Simulation summary

Within r²SCAN+rVV10, Fm-3m Ir(100) on Fm-3m Cu(100) is found to have a work of separation of 4.38 J/m², a shortest distance across of 2.41 Å and a contact potential of 1.11 eV.
Within r²SCAN+rVV10, the Sb<sub>2</sub>Se<sub>3</sub>(101) [Pnma]/CaSe(100) [Fm-3m] interface, lattice match 2 is found to have a work of separation of 0.373 J/m², a shortest distance across of 3.04 Å and an interface dipole of 0.435 eV.
the Na(110)–rock salt-structured LiF(001) interface was studied in r²SCAN+rVV10 (remark: this method failed a lab check: a work of adhesion's change between two substrates), where its work of separation equals 0.110 J/m², its work of adhesion (at most twice the metal's surface energy) equals 0.115 J/m² and its contact angle equals 124 degrees.
the CaMnO<sub>3</sub>(010) [Pnma]/Ba<sub>4</sub>As<sub>2</sub>O(001) [I4/mmm] interface was studied in r²SCAN+rVV10, where its work of separation equals 1.56 J/m², its shortest distance across equals 2.47 Å and its interface dipole equals 2.75 eV.